- orthorhombic MoRe3O12 (Pmmm, orthorhombic), Nb on the Re site (Nb_Re) (site 1 of 2), substituted fraction x = 1/6: PET-MAD-S 1.6 (machine-learned potential) substitutional energy -3.06 eV
- trigonal Ti3Hf2N4 (P-3m1, trigonal), C on the N site (C_N) (site 2 of 2), substituted fraction x = 1/16: PBEsol near-Fermi-level density of states (DOS, window half-width ≈ 0.4 eV) 0.482 states/eV per atom
- RhPdNi2Ge2 (P4mm), neutral Ge vacancy (next to 4 Ni, 1 Pd and 4 Rh), 24-atom cell, from the pure elements: r2SCAN+rVV10 E_form 3.77 eV
- monoclinic In3Se2S (C2/m, monoclinic): HSE06+D3(BJ) theoretical widest gap in the density of states around EF 1.836 eV, theoretical E_LUMO − E_HOMO 1.836 eV
- rhombohedral CoGe (R-3m, rhombohedral): r²SCAN lattice parameter a 4.100 Å, c lattice constant 5.006 Å, crystallographic density Dx 8.992 g/cc, average nearest-neighbor distance 2.503 Å, average distance between Ge and its 8 nearest neighbours 2.508 Å [measured: CoGe (Ni3Sn4 type, C2/m): density = 8.24 g/cm³ (pycnometric)]
- orthorhombic Zn3CdCsAs3 (Pmm2, orthorhombic), neutral interstitial Zn (Zn_i), 32-atom supercell: PBEsol+D3 (remark: doubtful) total magnetization of the cell 0.295 Bohr magnetons, maximum atom-resolved spin moment 0.054 Bohr magnetons
- Cu2GeTe3 (Fdd2): r²SCAN lattice parameter a 8.476 Å, b-axis lattice constant 25.39 Å, c lattice constant 11.96 Å
- Sc2InN, (10-10) film, about 14 Å thick (on the ordered crystal's own axes), with Ga for the outermost In: HSE06 WF 3.27 eV
- trigonal Ni3Pd4Co (11-20) (P3m1, trigonal), 5.3 Å thick film: r²SCAN near-Fermi-level density of states (DOS, window half-width ≈ 0.2 eV) 1.019 states/eV per atom, spin polarization near the Fermi level -57.28 %, maximum atom-resolved spin moment 2.194 Bohr magnetons
- cubic ThS2 (110) (Fm-3m, cubic), 11.7 Å thick film: PBEsol+SOC ionization potential (IP) 4.73 eV
- monoclinic Y4CSeS2 (P2/m, monoclinic), I on the S site (I_S) (site 2 of 2), substituted fraction x = 1/8: PBEsol near-Fermi-level density of states (DOS, window half-width ≈ 0.4 eV) 0.298 states/eV per atom
- orthorhombic Al4GaSe7 (Pmn21, orthorhombic), neutral antisite Al on the Se sublattice (Al_Se) (site 1 of 4), 24-atom supercell: HISS near-Fermi-level density of states (DOS, window half-width ≈ 0.4 eV) 0.100 states/eV per atom
- tetragonal CuAu3 (100) (I4/mmm, tetragonal), 4.0 Å thick film: LDA near-Fermi-level density of states (DOS, window half-width ≈ 0.2 eV) 0.350 states/eV per atom
- tetragonal Sn4Zn3CaSr2 (P-4m2, tetragonal), neutral vacancy on the Sn sublattice (V_Sn) (site 1 of 3), 30-atom host supercell, chemical potentials taken from the elemental phases: r²SCAN E_form 0.69 eV
- rhombohedral IrSc3O (10-10) (R-3c, rhombohedral), 3.5 Å thick film: HSE06 (remark: doubtful: it includes the strain energy of another functional's geometry) surface formation energy 1.23 J/m²
- Pt3Cu2 (P-3m1), (10-10) surface, 4.7 Å film: HISS (remark: doubtful: it includes the strain energy of another functional's geometry) surface formation energy 2.19 J/m²
- rhombohedral AlGa3N4 (R3m, rhombohedral), C on the N site (C_N) (site 4 of 4), substituted fraction x = 1/16: LDA (remark: doubtful: the moment doesn't fit the electron count, so bands are partly filled on this k-mesh) total magnetization of the cell 0.638 Bohr magnetons, maximum atom-resolved spin moment 0.329 Bohr magnetons
- hexagonal AlInV4C2 (P-6m2, hexagonal), Si on the In site (Si_In), substituted fraction x = 1/4: r2SCAN+SOC near-Fermi-level density of states (DOS, window half-width ≈ 0.4 eV) 0.591 states/eV per atom
- trigonal CoIr2Ru3 (10-10) (P-3m1, trigonal), 4.6 Å thick film: r²SCAN average nearest-neighbor distance 2.538 Å, film thickness t from the outermost nuclear positions 3.543 Å, minimum atomic pair distance r_min 2.403 Å
- orthorhombic Pb6Te3Se2S (Pmm2, orthorhombic): LDA highest zone-center phonon frequency of the computed cell 185.5 cm⁻¹
- hexagonal Pd2PtY3Mg3 (10-10) (P-62m, hexagonal), 6.3 Å thick film: PET-OMat-S (machine-learned potential) surface formation energy 1.03 J/m²
- hP12-WB2, Ga on the B site (Ga_B) (site 1 of 3), 12.5% Ga doping: r2SCAN+SOC near-Fermi-level density of states (DOS, window half-width ≈ 0.4 eV) 0.354 states/eV per atom
- tetragonal MgGeAs2 (I-42d, tetragonal), Ta on the Ge site (Ta_Ge), substituted fraction x = 1/8: r2SCAN+rVV10 substitutional energy 0.80 eV
- rhombohedral SrBaCl4 (R-3m, rhombohedral): PBEsol theoretical widest gap in the density of states around EF 5.321 eV, theoretical E_LUMO − E_HOMO 5.321 eV